Computed values

- Gd2CoAl4Sn2 (#139): r2SCAN bulk modulus 86 GPa
- Tl3S2 (#11): r2SCAN+rVV10 bulk modulus 30 GPa
- Rh4Si3As (#6): r2SCAN+rVV10 bulk modulus 205 GPa
- PdBe5 (#216): r2SCAN bulk modulus 152 GPa
- cubic perovskite barium zirconate: r2SCAN bulk modulus 163 GPa
- Li5AlCl8 (#65): r2SCAN bulk modulus 26 GPa
- TiNb2C2 (#166): r2SCAN bulk modulus 236 GPa
- V2Cr2C3 (#63): r2SCAN bulk modulus 249 GPa
- Fe6Ge2B (P-62m): r2SCAN bulk modulus 180 GPa
- full-Heusler Co2MnGa: r2SCAN bulk modulus 192 GPa
- KZrS2 (R-3m): r2SCAN+rVV10 bulk modulus 64 GPa
- CaZn2O3 (#71): r2SCAN+rVV10 bulk modulus 143 GPa
- In3VO6 (#146): r2SCAN+U bulk modulus 186 GPa
- Lu2Cu(SO4)2(TeO3)2 (#2): r2SCAN+rVV10 bulk modulus 53 GPa
- CaNi2SiAs (#107): r2SCAN bulk modulus 109 GPa
- CuFeO3 (#148): r2SCAN+U bulk modulus 209 GPa
- CdZnTe2 (I-42d): r2SCAN+rVV10 bulk modulus 47 GPa
- Na3MoO4 (#31): r2SCAN+U+rVV10 bulk modulus 43 GPa
- tricobalt nitride (Co3N) (#182): r2SCAN bulk modulus 203 GPa
- Mg14ZnGa (#187): r2SCAN bulk modulus 43 GPa
- Ac3SiTe2 (Fddd): r2SCAN+rVV10 bulk modulus 54 GPa
- silver tetracyanoborate (AgBC4N4) (#215): r2SCAN bulk modulus 37 GPa
- cesium metaphosphate (CsPO3) (#14): r2SCAN bulk modulus 28 GPa
- Sc5Co2 (C2/c): r2SCAN bulk modulus 75 GPa
- Ba2S3 (#109): r2SCAN+rVV10 bulk modulus 40 GPa
- ZrTi2Ga4 (#139): r2SCAN bulk modulus 124 GPa
- SmRh2Ge2 (#139): r2SCAN bulk modulus 141 GPa
- Mg2GeSiN4 (#7): r2SCAN bulk modulus 174 GPa
- CaIn (Pm-3m): r2SCAN bulk modulus 38 GPa
- NaBeAs (P63/mmc): r2SCAN+rVV10 bulk modulus 49 GPa
- Mg6TiO8 (#225): r2SCAN bulk modulus 148 GPa
- SrLaMnSbO6 (#4): r2SCAN bulk modulus 144 GPa